DFT results

crystal	space group	system	theory	remark	static ε$_r$	measured
Ba2SnTiO6	Fm-3m	-	PBE	-	37	-
cubic perovskite CsF$_3$Hg	-	-1.2% biaxial strain in the (001) plane	PBEsol	-	15	-
cubic GaN	-	at 4.5 GPa	PBE	-	11	GaN (zincblende, F-43m) at ambient pressure: static permittivity 9.4 (300 K)
2H delafossite CuGaO$_2$	-	+2% biaxial strain in the (0001) plane, other dimensions held	PBE	doubtful	11	-